crystal, symmetry, functional, result
Bi2Ca6P, P21/c, r2SCAN+rVV10, nearest-neighbour Ca–P distance 2.76 Å; nearest-neighbour Ca–Bi distance 3.20 Å
Sc3OsC4, C2/m, r²SCAN, closest C–C contact distance 1.44 Å; nearest-neighbour Os–C distance 2.19 Å; nearest-neighbour Sc–C distance 2.34 Å
TiPtAl, P63/mmc, r²SCAN, nearest-neighbour Pt–Al distance 2.54 Å; closest Ti–Ti contact distance 2.75 Å
MnBa2Cl6, P21/c, r2SCAN+U+rVV10, nearest-neighbour Mn–Cl distance 2.49 Å; nearest-neighbour Ba–Cl distance 3.09 Å
U3Tl2S8, C2/m, r2SCAN+rVV10, nearest-neighbour U–S distance 2.59 Å; nearest-neighbour Tl–S distance 3.09 Å
Y2CoZn3, Cm, r²SCAN, nearest-neighbour Co–Zn distance 2.51 Å; closest Zn–Zn contact distance 2.52 Å; nearest-neighbour Y–Zn distance 2.98 Å; nearest-neighbour Y–Co distance 3.00 Å
ScBaTlF6, P312, r²SCAN, nearest-neighbour Sc–F distance 2.03 Å; nearest-neighbour Ba–F distance 2.63 Å; nearest-neighbour Tl–F distance 2.70 Å
InIr4Sc5, P4/mmm, r²SCAN, nearest-neighbour Sc–Ir distance 2.76 Å; closest In–In contact distance 3.15 Å
ZrNi4B4, P42/nmc, r²SCAN, closest B–B contact distance 1.72 Å; nearest-neighbour Ni–B distance 2.05 Å; nearest-neighbour Zr–Ni distance 2.81 Å
La2Ni2Ge3, Cmcm, r²SCAN, nearest-neighbour Ni–Ge distance 2.54 Å; closest Ge–Ge contact distance 2.55 Å; nearest-neighbour La–Ni distance 2.89 Å; nearest-neighbour La–Ge distance 3.06 Å
AlNi2La, Pmma, r²SCAN, nearest-neighbour Ni–Al distance 2.41 Å; nearest-neighbour La–Ni distance 2.80 Å
TaHfGe, Pnma, r²SCAN, nearest-neighbour Ta–Ge distance 2.63 Å; nearest-neighbour Hf–Ge distance 2.77 Å
Cd(BF4)2, C2/c, r²SCAN, nearest-neighbour B–F distance 1.40 Å; nearest-neighbour Cd–F distance 2.29 Å
MnAl5, Pmma, r²SCAN, nearest-neighbour Mn–Al distance 2.51 Å
PaInBa2O6, Fm-3m, r²SCAN, nearest-neighbour In–O distance 2.16 Å; nearest-neighbour Pa–O distance 2.16 Å; nearest-neighbour Ba–O distance 3.05 Å
YNdNBr3, C2/m, r2SCAN+rVV10, nearest-neighbour Y–N distance 2.22 Å; nearest-neighbour Nd–N distance 2.40 Å; nearest-neighbour Y–Br distance 2.91 Å; nearest-neighbour Nd–Br distance 3.00 Å